Computed values

Formula & Space group & Theory & Remark & Hole mass (harmonic mean over directions) [m_e] \\
\hline
Cu₂CdSiTe₄ & No. 42 & HSE06 & - & 0.231 \\
K₂AuI₂Br₃ & No. 1 & PBEsol & doubtful & 0.230 \\